the reaction of adsorbed EtCp with adsorbed O to form cyclo[C(CHCH3)CHCHCHCH]* and OH* on the Ir(211) surface was studied in rev-vdW-DF2 (remark: not checked against measurements), where its ΔE of reaction with adsorbates at infinite separation equals -0.24 eV.
The reaction N-H* + Ru(tmm)(CO)3 → N-Ru(CO)3(tmm·H)* (Ru(tmm)(CO)3 = tricarbonyl(trimethylenemethane)ruthenium) at a full inhibitor layer of 2,2,6,6-tetramethyl-3,5-heptanedione (enol) (bound by Hthd + NH2* → C11H19O2* + NH3; 1.7 per nm²), less one molecule per cell, on a-Si3N4 with 4.3 NH2/nm² and 4.3 NH/nm² (1.16 nm² surface unit cell) was studied in ωB97M-V//r²SCAN+rVV10 (remark: not checked against measurements; its edge-sharing tetrahedra may be unusually reactive; one patch of a glass that a learned potential made; the reference layer relaxed to a lower form; the slab has a lower form), where its ΔE_rxn (separated reactants → adsorbed products) equals -0.28 eV.
Within RPBE//rev-vdW-DF2, the reaction Al(CH3CH(CH2)CH3)2(Cp)* → Al(CH3CH(CH2)CH3)(Cp)* + CH3CH(CH2)CH3* on Al-terminated Al3Ti(110) (remark: this method puts whole depositions too far uphill) is found to have a ΔE of reaction with adsorbates at infinite separation of -0.37 eV.
The reaction HfCp(NMe2)3 → Hf(C5H5)(NMe2)2* + NMe2* (HfCp(NMe2)3 = (cyclopentadienyl)tris(dimethylamido)hafnium) at a full inhibitor layer of methanesulfonic acid (bound by MeSO3H → CH3SO3* + ½ H2; 5.4 per nm²), less one molecule per cell, on clean Cu(111) surface (1.48 nm² surface unit cell) was studied in r²SCAN+rVV10 (remark: not checked against measurements; the inhibitors move aside, over an unknown barrier; the reference layer relaxed to a lower form), where its ΔE_rxn (separated reactants → adsorbed products) equals 0.64 eV.
Within rev-vdW-DF2//r²SCAN+rVV10, the reaction O-H* + O-Zr(NEtMe)3* → (O)2Zr(NEtMe)2* + HNEtMe (later ligand exchange; following O-H* + Zr(NEtMe)4 → O-Zr(NEtMe)3* + HNEtMe; the grafted Zr is bonded to two O of the surface) on hydroxylated monoclinic ZrO2(-111), with 4.5 bridging OH per nm² (1.33 nm² cell) (remark: not checked against measurements; other bonds change too) is found to have a reaction energy to the separated products of 1.20 eV and a desorption energy of the gas-phase product of 0.75 eV.
the ScHCl2 + H → ScCl2 + H2 reaction with all species adsorbed on Al/Sc-terminated Al3Sc(111) was studied in optB88-vdW//rev-vdW-DF2 (remark: this method puts whole depositions too far uphill), where its ΔE of reaction with adsorbates at infinite separation equals 0.51 eV.
The reaction SiMe2(NMe2)2 → C6H17N2Si* + H* (by C-H scission; SiMe2(NMe2)2 = bis(dimethylamino)dimethylsilane) on clean Mo(110) surface (1.12 nm² surface unit cell) was studied in r²SCAN+rVV10 (remark: not checked against measurements), where its E(adsorbed products) − E(separated reactants), with the surface annealed equals -2.79 eV.
the reaction Ir(Cp)* → Ir(cyclo[CCHCHCHCH])* + H* on Si-terminated IrSi(011) (axes b < a < c) was studied in r²SCAN+rVV10//rev-vdW-DF2 (remark: this method puts whole depositions too far uphill), where its ΔE of reaction with adsorbates at infinite separation equals 0.53 eV.
Within rev-vdW-DF2, the reaction Al(dmap)(CH3)* → Al(dmap)* + CH3* on Al-terminated θ-CuAl2(001) (dmap: 1-dimethylamino-2-propoxide) (remark: this method puts whole depositions too far uphill) is found to have a ΔE of reaction with adsorbates at infinite separation of 0.27 eV.
the reaction cyclo[C(CC)CHCH(O)CHCH]* → CHCHCH(O)CHCCC* on Ru(10-11) was studied in optB88-vdW//rev-vdW-DF2 (remark: not checked against measurements), where its ΔE of reaction with adsorbates at infinite separation equals 0.48 eV.
The reaction SiMe3(NMe2) → SiMe3* + NMe2* (with further changes of bonds; SiMe3(NMe2) = (dimethylamino)trimethylsilane) on bare C54-TiSi2(001) (1.57 nm² cell) was studied in r²SCAN+rVV10 (remark: not checked against measurements; other bonds change too; the slab has a lower form), where its E(adsorbed products) − E(separated reactants), with the surface annealed equals -1.36 eV.
surface decomposition of RuCl(CO)3* to Ru(CO)3* + Cl* on the Al termination of RuAl(100) was studied in rev-vdW-DF2 (remark: this method puts whole depositions too far uphill), where its ΔE of reaction with adsorbates at infinite separation equals -1.30 eV.